Crystal, Case, Theory, Remark, Distance from the attacked Al to the leaving O [Å], Distance from the attacked Al to the molecule's Br [Å], Distance from the molecule's Br to the transferred H [Å], Distance from the leaving O to the transferred H [Å]
amorphous Al2O3, "reaction Al-O + HBr → Al-Br + H-O of one molecule with one Al-O bond, at one 1.91 Å bond picked as typical, with the attacked Al bonded to 5 O, and the leaving O to 4 Al at angles of 91°, 92° and 156° to the bond, in the product", r2SCAN+rVV10, a learned potential made the glass; other bonds change too; the molecule falls apart with no barrier; the attacked bond doesn't fully break, 2.33, 2.39, 1.90, 1.01